CuAl2-type dichromium boride (101) surface, without spin polarization by DFT (r2SCAN) => work function Φ 4.25 eV [experimental value: Cr2B (Fddd): work function = 2.46 eV (extrapolated to 0 K from linear high-temperature dependence)]
tetragonal CsOsO₄ (No. 88) by DFT (r2SCAN) => V/N 21.4 Å³/atom
monoclinic CaAl₅P₃ (No. 11) by DFT (r2SCAN) => calculated VBM–CBM gap 0.00 eV
tetragonal MnSiO₄ (310) surface (No. 109) by DFT (r2SCAN) (remark: may be polar) => surface energy γ 1.44 J m⁻²
tetragonal IrO₃(NO₂)₂ (No. 136) by r2SCAN+rVV10 => formation enthalpy -0.13 eV per atom
monoclinic V₂FeRuAs₂ (No. 11) by DFT (r2SCAN) => formation enthalpy -0.36 eV per atom
Fe6Be6Al (R-3m) by DFT (r2SCAN) => ρ 5.32 g/cm^3, E_hull (compound itself excluded from the hull) 89 meV atom⁻¹, atomization energy per atom 4.31 eV per atom, D(E_F) 0.40 per eV per atom
KTP-type NaV(PO₄)F by r2SCAN+U (remark: the magnetic order is undecided) => largest atom-resolved magnetic moment 1.56 μ_B, saturation magnetization 0.22 T, FM stabilisation energy against the most favourable competing order 0.0 meV per magnetic atom
triclinic molybdenum(VI) sulfide (MoS₃) (No. 2) by r2SCAN+rVV10 => ρ 4.37 g/cm^3, E_hull (compound itself excluded from the hull) 282 meV atom⁻¹, atomization energy per atom 4.27 eV per atom, D(E_F) 0.29 per eV per atom
monoclinic Li₂Zn₆FeGaO₈(CO₃)₂ (No. 7) by r2SCAN+U => V/N 11.1 Å³/atom
orthorhombic Ga₂TiO₂ (No. 20) by DFT (r2SCAN) => V/N 14.4 Å³/atom
monoclinic NiFe₂SiO₆ (No. 14) by hybrid DFT (HSE06) (remark: the magnetic order is undecided) => magnetic moment per atom 0.20 μ_B/atom